{"compound": "GaxMn1−xSb (x = 0.933)", "space_group": "F-43m", "system": "configurationally random alloy", "method": "r2SCAN+rVV10", "mixing energy [meV/atom]": 2.9, "Ω (regular solution model) [eV per shared site]": 0.092, "net spin magnetic moment per atom [μB/atom]": 0.14, "ρ [g/cm3]": 5.55, "unit-cell volume increase over the Vegard value [%]": 0.1}
{"compound": "CdSn0.9Ge0.1As2", "space_group": "I-42d", "system": "random alloy", "method": "r2SCAN+rVV10", "mixing energy [meV/atom]": 1.9, "Ω (regular solution model) [eV per shared site]": 0.084, "ρ [g/cm3]": 5.65, "unit-cell volume increase over the Vegard value [%]": 0.0}